Compound	Space group	System	Method	Remark	Energy per atom referenced to the Cmcm structure [meV atom⁻¹]
BrI	Cmcm	started as Cmc21	RPA@r2SCAN	doubtful: it includes the strain energy of another functional's geometry	0.17
Ga2IrBa	P6_3/mmc	-	BEEF-vdW	doubtful: it includes the strain energy of another functional's geometry	19.36
IrSn	R-3m	-	HSEsol	doubtful: it includes the strain energy of another functional's geometry	314.6
rock-salt SnSe	Fm-3m	started as rocksalt	LDA	doubtful: it includes the strain energy of another functional's geometry	-10.29
TiCoCu	I4mm	-	vdW-DF-cx	doubtful: it includes the strain energy of another functional's geometry	68.32
HgNa	Pm-3m	-	rSCAN	doubtful: it includes the strain energy of another functional's geometry	8.91
BaPdSn2	Pnma	-	AM05	doubtful: it includes the strain energy of another functional's geometry	90.06
LaGe	F-43m	-	PET-MAD-S 1.6 (machine-learned potential)	-	808.7